DFT results

* dissociation of adsorbed NiCl2 into NiCl* and Cl* on Al-terminated NiAl(100): r2SCAN+rVV10//rev-vdW-DF2 (remark: the same calculation in rev-vdW-DF2 missed its lab check; it probably has a faster way to split) forward activation barrier from the adsorbed reactant 0.22 eV, E_TS − E(gas-phase reactant) -5.15 eV